{"formula": "Hf substituting for Ti at the TiSi(101)/Si(001) interface", "case": "incorporated dose: 1.69x10^14 at/cm2", "xc": "r2SCAN meta-GGA", "remark": "an idealized interface; this method failed its lab check", "energy relative to the main interface site (in place of Si, in the interior of Si) [eV]": 3.88, "energy relative to the main interface site (in place of Ti, in the first atomic layer of TiSi) [eV]": 0.12, "energy relative to the main interface site (in place of Ti, in the second atomic layer of TiSi) [eV]": 0.23, "energy relative to the main interface site (in place of Ti, in the third atomic layer of TiSi) [eV]": 0.00, "energy relative to the main interface site (in place of Ti, in the interior of TiSi) [eV]": 0.02}
{"formula": "trigonal tantalum hemicarbide (0001) on top of orthorhombic dimolybdenum carbide (010)", "xc": "r²SCAN+rVV10", "work of separation [J/m²]": 5.33, "shortest distance across [Å]": 2.17, "contact potential [eV]": 0.65}
{"formula": "strontium molybdate(IV) (110) (cubic perovskite structure) covered by CuPd (110)", "xc": "r²SCAN+rVV10", "work of separation [J/m²]": 1.76, "work of adhesion (at most twice the metal's surface energy) [J/m²]": 1.76, "contact angle [degrees]": 96, "spacing [Å]": 1.93}
{"formula": "potassium tantalate/SrZrₓGe₁₋ₓO₃ (x = 0.25) interface (substrate: SrZr₀.₂₅Ge₀.₇₅O₃(001))", "xc": "a dielectric-dependent hybrid + SOC", "remark": "this method failed a lab check: barrier for electrons", "electron barrier from the first layer into the second [eV]": 1.088}
{"formula": "C49-TiSi₂(010)/Si₀.₅Ge₀.₅(001) interface with Sb substituted for Ge or Si", "case": "incorporated dose: 1.62x10^14 at/cm2", "xc": "HSE06 hybrid DFT", "remark": "a lone dopant may differ; an idealized interface; the same calculation in r2SCAN failed its lab check", "electron barrier [eV]": 0.65, "hole barrier [eV]": 0.28}
{"formula": "rhodium dioxide deposited on gallium nitride (0001)", "xc": "r²SCAN with HSE06 band edges", "remark": "this method failed its lab check", "electron barrier [eV]": 0.78, "hole barrier [eV]": 2.37}
{"formula": "I4/mcm CoSn2(110) on Pmc21 AlGaN2(010) [wurtzite (10-10)]", "xc": "r²SCAN+rVV10", "shortest distance across [Å]": 2.21, "interface dipole [eV]": 0.00}
{"formula": "titanium disilicide deposited on β-Ga₂O₃ (2̄01)", "xc": "r2SCAN meta-GGA", "interface energy [J/m²]": -1.26}
{"formula": "cubic gallium nitride (110)/orthorhombic strontium pyroniobate (010) interface", "xc": "r²SCAN+rVV10 with HSE06 band edges", "valence offset (film less substrate) [eV]": 1.46, "conduction offset (film less substrate) [eV]": 0.41}
{"formula": "potassium chloride (KCl)", "sg": "Fm3̄m", "observed": "band gap = 8.4 eV (rocksalt)", "xc": "HSE06 hybrid DFT", "theoretical band gap [eV]": 6.59}
{"formula": "HgₓCd₁₋ₓS (x = 0.1875)/Cd₀.₄₃₇₅Mg₀.₅₆₂₅S₀.₃₇₅Se₀.₆₂₅ interface (substrate: InP(001))", "xc": "HSE06 + SOC", "electron barrier from the first layer into the second [eV]": 0.842, "hole barrier from the first layer into the second [eV]": 0.091, "theoretical first layer's gap [eV]": 1.727, "theoretical second layer's gap [eV]": 2.659}
{"formula": "LaZn deposited on 4H-SiC (0001̄)", "xc": "r2SCAN meta-GGA", "interface energy [J/m²]": 1.54}
{"formula": "Al on InGaP2(001)", "xc": "r2SCAN meta-GGA", "interface energy [J/m²]": 0.26}
{"formula": "orthorhombic silicon triboride (010) on top of cubic barium fluoride (110)", "xc": "r²SCAN+rVV10", "work of separation [J/m²]": 0.84, "shortest distance across [Å]": 1.80, "interface dipole [eV]": 3.68}
{"formula": "hexagonal niobium disilicide (101̄0) on top of cubic strontium titanate (110)", "xc": "r²SCAN+rVV10", "shortest distance across [Å]": 1.70, "interface dipole [eV]": -0.32}
{"formula": "tetragonal cobalt(II) fluoride (100) on top of cubic strontium titanate (110)", "xc": "r²SCAN+rVV10", "work of separation [J/m²]": 1.88, "shortest distance across [Å]": 1.94, "interface dipole [eV]": 1.17}